Simulation summary

We ran r²SCAN on AuAl (#62) and found that its distance between the nearest gold and aluminum atoms is 2.59 Å. When SrAlSiN3 (#4) is calculated with r²SCAN, the distance between the nearest silicon and nitrogen atoms is 1.71 Å, the distance between the nearest aluminum and nitrogen atoms is 1.85 Å and the distance between the nearest strontium and nitrogen atoms is 2.63 Å. When Cu2HgGeSe3S (#8) is calculated with r²SCAN, the distance between the nearest copper and sulfur atoms is 2.26 Å, the distance between the nearest germanium and sulfur atoms is 2.28 Å, the distance between the nearest germanium and selenium atoms is 2.40 Å and the distance between the nearest mercury and sulfur atoms is 2.62 Å. We ran r2SCAN+rVV10 on CuIn3Sb2Te2 (#115) and found that its distance between the nearest copper and tellurium atoms is 2.60 Å and its distance between the nearest indium and antimony atoms is 2.80 Å. We ran r²SCAN on natroxalate (sodium oxalate) and found that its distance between the nearest carbon and oxygen atoms is 1.25 Å and its distance between the nearest sodium and oxygen atoms is 2.32 Å. We ran r2SCAN+rVV10 on RbYbBr3 (#62) and found that its distance between the nearest ytterbium and bromine atoms is 2.85 Å and its distance between the nearest rubidium and bromine atoms is 3.42 Å. We ran r2SCAN+rVV10 on LaAgSe2 (P21/c) and found that its distance between the nearest silver and selenium atoms is 2.60 Å and its distance between the nearest lanthanum and selenium atoms is 3.03 Å. When Ba4WN4Cl2 (P21/m) is calculated with r2SCAN+rVV10, the distance between the nearest tungsten and nitrogen atoms is 1.86 Å, the distance between the nearest barium and nitrogen atoms is 2.62 Å and the distance between the nearest barium and chlorine atoms is 3.09 Å. When Sc2AsTe (#194) is calculated with r²SCAN, the distance between the nearest scandium and arsenic atoms is 2.71 Å and the distance between the nearest scandium and tellurium atoms is 2.98 Å. When Mg5CdS6 (#12) is calculated with r²SCAN, the distance between the nearest magnesium and sulfur atoms is 2.56 Å and the distance between the nearest cadmium and sulfur atoms is 2.68 Å. We ran r2SCAN+U on Sr4Ti4O11 (#38) and found that its distance between the nearest titanium and oxygen atoms is 1.90 Å and its distance between the nearest strontium and oxygen atoms is 2.64 Å. We ran r2SCAN+U on alpha-quartz-type FePO4 (P3121) and found that its distance between the nearest phosphorus and oxygen atoms is 1.53 Å and its distance between the nearest iron and oxygen atoms is 1.86 Å. We ran r2SCAN+U on Ge2V2O7 (#15) and found that its distance between the nearest germanium and oxygen atoms is 1.72 Å and its distance between the nearest vanadium and oxygen atoms is 1.86 Å. When SrZn2As2 (#164) is calculated with r²SCAN, the distance between the nearest zinc and arsenic atoms is 2.54 Å and the distance between the nearest strontium and arsenic atoms is 3.14 Å. When Dy2Cr2C3 (#12) is calculated with r²SCAN, the distance between the nearest chromium and carbon atoms is 1.88 Å and the distance between the nearest dysprosium and carbon atoms is 2.46 Å. When magnesium hexafluoroarsenate (#2) is calculated with r2SCAN+rVV10, the distance between the nearest arsenic and fluorine atoms is 1.68 Å and the distance between the nearest magnesium and fluorine atoms is 1.99 Å. When double perovskite Nd2MgIrO6 is calculated with r²SCAN, the distance between the nearest iridium and oxygen atoms is 1.99 Å, the distance between the nearest magnesium and oxygen atoms is 2.04 Å and the distance between the nearest neodymium and oxygen atoms is 2.37 Å. When Li2BeCl4 (#62) is calculated with r²SCAN, the distance between the nearest beryllium and chlorine atoms is 2.00 Å and the distance between the nearest lithium and chlorine atoms is 2.50 Å. We ran r2SCAN+U on Sr2LaFe3O9 (P-3m1) and found that its distance between the nearest iron and oxygen atoms is 1.90 Å, its distance between the nearest lanthanum and oxygen atoms is 2.69 Å and its distance between the nearest strontium and oxygen atoms is 2.74 Å. When BaMn2O3 (#71) is calculated with r2SCAN+U, the distance between the nearest manganese and oxygen atoms is 2.06 Å and the distance between the nearest barium and oxygen atoms is 2.82 Å. When YbMoO4Cl (#2) is calculated with r²SCAN, the distance between the nearest molybdenum and oxygen atoms is 1.75 Å, the distance between the nearest ytterbium and oxygen atoms is 2.23 Å and the distance between the nearest ytterbium and chlorine atoms is 2.68 Å. We ran r²SCAN on BaCl2·H2O (#62) and found that its distance between the nearest oxygen and hydrogen atoms is 0.97 Å, its distance between the nearest hydrogen and chlorine atoms is 2.25 Å and its distance between the nearest barium and oxygen atoms is 2.83 Å. We ran r2SCAN+rVV10 on TlAgI2 (#140) and found that its distance between the nearest silver and iodine atoms is 2.87 Å and its distance between the nearest thallium and iodine atoms is 3.59 Å. We ran r²SCAN on Li3Ga(BO3)2 (#2) and found that its distance between the nearest boron and oxygen atoms is 1.34 Å, its distance between the nearest gallium and oxygen atoms is 1.81 Å and its distance between the nearest lithium and oxygen atoms is 1.89 Å.